Calculated properties

Formula & Symmetry & System & Method & Remark & Result \\
\hline
hexagonal Ga3Pd2RhMg3 & P-62m & - & LDA & - & near-Fermi-level density of states (DOS, window half-width ≈ 0.4 eV) 0.410 states/eV per atom \\
rhombohedral Ta2Be17 & R-3m & - & BEEF-vdW & - & near-Fermi-level density of states (DOS, window half-width ≈ 0.4 eV) 0.175 states/eV per atom \\
ScAuGa & P63/mmc & - & HSE06 & - & near-Fermi-level density of states (DOS, window half-width ≈ 0.4 eV) 0.378 states/eV per atom \\
La9In3N2 & P-3m1 & neutral C interstitial, 28-atom cell & HISS & - & near-Fermi-level density of states (DOS, window half-width ≈ 0.4 eV) 0.440 states/eV per atom \\
CdCu5As2S6Se2 & Pm & far pair & N12 & - & near-Fermi-level density of states (DOS, window half-width ≈ 0.4 eV) 0.327 states/eV per atom \\
TaIr5Al4 & P4/mmm & neutral Ta-on-Al antisite (site 1 of 2), 40-atom cell & r2SCAN & - & near-Fermi-level density of states (DOS, window half-width ≈ 0.4 eV) 0.218 states/eV per atom \\
cubic PtCr4Mo & F-43m & substitutional manganese on the chromium site, 1 in 16 & LAK & - & near-Fermi-level density of states (DOS, window half-width ≈ 0.4 eV) 0.877 states/eV per atom \\
orthorhombic NbW2TiO8 & Cmm2 & - & PBEsol & - & near-Fermi-level density of states (DOS, window half-width ≈ 0.4 eV) 0.380 states/eV per atom; Voigt–Reuss–Hill shear modulus 107.6 GPa; VRH Young's modulus 285.0 GPa; Poisson's ratio from the Hill-averaged bulk and shear moduli 0.325; polycrystalline longitudinal sound velocity 7.207 km s⁻¹; transverse acoustic velocity v_T in polycrystalline form 3.673 km s⁻¹ \\
V3P & Pm-3n & neutral V vacancy, 32-atom cell & PBEsol & doubtful: the average over energy may be far from the value at the Fermi level itself, and can even change the other way & near-Fermi-level density of states (DOS, window half-width ≈ 0.4 eV) 0.750 states/eV per atom \\
tetragonal SnIn2Rh2 & P4/mbm & - & PBEsol & - & near-Fermi-level density of states (DOS, window half-width ≈ 0.4 eV) 0.438 states/eV per atom \\
Zr4Ni7Ge6 & Im-3m & Ga substituting for Ge, 1 in 12 & r2SCAN & - & near-Fermi-level density of states (DOS, window half-width ≈ 0.4 eV) 0.750 states/eV per atom \\
hexagonal AlTa4C3 & P63/mmc & substitutional copper on the aluminum site, 25% Cu & r²SCAN-L & - & near-Fermi-level density of states (DOS, window half-width ≈ 0.4 eV) 0.333 states/eV per atom \\